First-principles data

Crystal & Space group & System & Theory & Result & experiment \\
\hline
Zn2SiO4 (zinc silicate) & No. 121 & - & r2SCAN meta-GGA & E_f -2.26 eV/atom & Zn2SiO4 (R-3): formation enthalpy -1636.7 kJ/mol (298 K) \\
VMo4GeSi2 & No. 140 & (101)-oriented surface, 4.3 Å film & BLYP & computed energy gap 0.00 eV & - \\